Calculated properties

HCOOH adsorbed on the clean Pt(111) surface, not dissociated, surface concentration 0.94E14 cm-2; r2SCAN+rVV10; shortest interfacial O-Pt bond, adsorbate O to substrate Pt: 2.18 Å; largest change in carbon-oxygen bond length on adsorption: -0.048 Å; largest change in oxygen-hydrogen bond length on adsorption: 0.040 Å; largest change in carbon-hydrogen bond length on adsorption: -0.004 Å